Na2LiBe2F7 in P-421m, No. 113 (element: F, site: F2) was studied in BSE on r2SCAN, where its depth of the F K edge's first peak under the conduction band by the Bethe-Salpeter equation equals 1.2 eV and its linear dichroism of the F K edge equals 1.76 Mb.